At the r2SCAN level, LaMgIr [P-62m, #189] shows an average atomic basin volume of lanthanum from Bader analysis of 22.4 Å3, an average atomic basin volume of magnesium from Bader analysis of 7.3 Å3 and an average atomic basin volume of iridium from Bader analysis of 37.6 Å3.